DFT results

According to rev-vdW-DF2, CH-covered Rh(211) (1.07 nm² cell) has a work function Φ at 0.9 nm⁻² of 5.06 eV, a Bader net charge per adsorbed species (mean) at 0.9/nm² of -0.39 e, a work function Φ at 3.7 nm⁻² of 4.74 eV, a Bader net charge per adsorbed species (mean) at 3.7/nm² of -0.38 e, a work function Φ at 5.6 nm⁻² of 4.53 eV and a Bader net charge per adsorbed species (mean) at 5.6/nm² of -0.39 e. At the CCSD(T)//PBE0-D3(BJ) level, the gas-phase reaction Zr(OEt)4 → ZrH(OEt)3 + MeCHO (remark: not checked against measurements) shows a molar enthalpy of reaction, Δ_rH_m, at 298 K of 230.8 kJ/mol.